We ran vdW-DF-C09 on Cd4S3Se in I4/mmm and found that its calculated energy gap is 0.0 eV.